formula  symmetry  system  functional  remark  result
InAgSeS  Cc, #9  F_S center, in the growth that favours it most  r2SCAN+rVV10 with HSE06 band edges  further charges may be stable  formation energy with Fermi level in mid gap 1.05 eV
Pd7Fe(001) surface  I4/mmm, #139  terminated by 2 Pd over 2 Pd and FePd and, on the other side, terminated by 2 Pd over FePd  r2SCAN  -  mean surface energy 1.70 J/m²; mean tensile surface stress averaged over directions 1.9 N/m
CoScC2(111) surface  P4/nmm, #129  terminated by C over ScC  r2SCAN  -  work function 3.94 eV
KBi2CuS4  Cmc21  (130) surface, ending in Cu over K, from the bulk band edges  HSE06  -  ionization potential 4.85 eV